Formula & Symmetry & Theory & Result \\
\hline
Ba$_2$TiNbS$_6$ & R$\bar{3}$m, No. 166 & DFT (r2SCAN) & average Bader volume of Ba 26.4 Å³; average Bader volume of Ti 8.9 Å³; average Bader volume of Nb 11.9 Å³; average Bader volume of S 26.5 Å³ \\
C$_{13}$H$_{18}$ClNO & P$\bar{1}$, No. 2 & r2SCAN+rVV10 & E_above_hull 194 meV per atom; cohesive energy E$_c$ 4.59 eV/atom; crystallographic density D$_x$ 1.35 g/cc \\